DFT results

Compound; Symmetry; Theory; Result
LaSm3N4; Pm-3m; MACE-MPA-0 (machine-learned potential); "isotropic shear modulus μ (Hill approximation) 92.75 GPa; Hill-averaged Young's modulus 228.4 GPa; highest Γ-point phonon frequency of the simulation cell 344.0 cm^-1; Poisson's ratio (Voigt–Reuss–Hill average) 0.231; longitudinal acoustic velocity (polycrystalline average) 5.787 km/s; vt (polycrystal) 3.421 km/s"
ordered Mg0.2Cd0.6Hg0.2Se0.2Te0.8; Cm; MACE-MPA-0+D3(BJ) (machine-learned potential); "isotropic shear modulus μ (Hill approximation) 11.51 GPa; Hill-averaged Young's modulus 31.45 GPa; highest Γ-point phonon frequency of the simulation cell 249.8 cm^-1; ΔE_mix vs. Imm2 Cd4HgSeTe4 and Imm2 Mg4HgSeTe4 9.703 meV per atom; Poisson's ratio (Voigt–Reuss–Hill average) 0.365; longitudinal acoustic velocity (polycrystalline average) 3.087 km/s"
SrGeS3; Pm-3m; SevenNet-l3i5 (machine-learned potential); "isotropic shear modulus μ (Hill approximation) 29.36 GPa; Hill-averaged Young's modulus 76.08 GPa; second-order elastic constant C11 120.3 GPa; second-order elastic constant C12 32.90 GPa; second-order elastic constant C44 22.38 GPa; Poisson's ratio (Voigt–Reuss–Hill average) 0.296"
ordered SrPb2Te1.5Se1.5; C2/m; PET-OMat-S (machine-learned potential); "isotropic shear modulus μ (Hill approximation) 21.02 GPa; Hill-averaged Young's modulus 53.45 GPa; highest Γ-point phonon frequency of the simulation cell 148.1 cm^-1; ΔE_mix vs. Immm SrPb2Te3 and Immm SrPb2Se3 14.51 meV per atom; Poisson's ratio (Voigt–Reuss–Hill average) 0.272; longitudinal acoustic velocity (polycrystalline average) 3.159 km/s"
CoPt2Ni3; P-3m1; EAM (force field); "isotropic shear modulus μ (Hill approximation) 60.50 GPa; Hill-averaged Young's modulus 163.9 GPa; second-order elastic constant C11 282.5 GPa; second-order elastic constant C12 150.3 GPa; second-order elastic constant C13 131.2 GPa; second-order elastic constant C33 303.4 GPa"
PtPd3Te8; P-3m1; PET-OMat-S (machine-learned potential); "isotropic shear modulus μ (Hill approximation) 26.13 GPa; Hill-averaged Young's modulus 67.54 GPa; second-order elastic constant C11 115.6 GPa; second-order elastic constant C12 43.55 GPa; second-order elastic constant C13 35.17 GPa; second-order elastic constant C33 59.07 GPa"
Cr2Co3Ir3; Fmmm; MACE-MPA-0 (machine-learned potential); "isotropic shear modulus μ (Hill approximation) 165.7 GPa; Hill-averaged Young's modulus 405.6 GPa; highest Γ-point phonon frequency of the simulation cell 252.4 cm^-1; Poisson's ratio (Voigt–Reuss–Hill average) 0.224; longitudinal acoustic velocity (polycrystalline average) 5.750 km/s; vt (polycrystal) 3.429 km/s"
Ba2La6Te3S5; Imm2; SevenNet-l3i5 (machine-learned potential); "isotropic shear modulus μ (Hill approximation) 21.12 GPa; Hill-averaged Young's modulus 55.87 GPa; highest Γ-point phonon frequency of the simulation cell 241.0 cm^-1; ΔE_mix vs. Cmmm BaLa3Te4 and Cmmm BaLa3S4 82.55 meV per atom; Poisson's ratio (Voigt–Reuss–Hill average) 0.323; longitudinal acoustic velocity (polycrystalline average) 3.801 km/s"